Simulation summary

According to r²SCAN, rock-salt magnesium oxide has a calculated band gap of 5.73 eV. Experimentally, it has a band gap of 8.0 eV (NaCl type).

At the HSE level, TlFeO3 (R-3) shows a calculated band gap of 0.00 eV.

According to LDA, ScGa$_2$Sb$_3$As$_6$ (P3m1, #156) has a calculated band gap of 0.00 eV.

At the GW (G₀W₀@r²SCAN) level, Cd2AlBiO6 (R3) shows a calculated band gap of 1.98 eV.